monoclinic zirconium(IV) oxide in P21/c, substitutional Y on the Zr site paired with substitutional N on the O site (Y_Zr–N_O), charge +3, spin 1/2, on the O site with 3 Zr at a mean 2.09 Å, about C1 symmetry, nucleus: Zr with 6 O at 2.07 to 2.20 Å and 1 N at 2.42 Å, 2.42 Å from the atom with the most spin
functional: DD-PBE0 on HSE06 geometries
remark: the isotropic part lacks core polarization
b(⁹¹Zr) (axial hf coupling, A∥ = a + 2b): 0.65 MHz